First-principles data

triclinic MgCoO3 (P-1) by r2SCAN+U (remark: without LO-TO splitting) -> top optical phonon 687 cm-1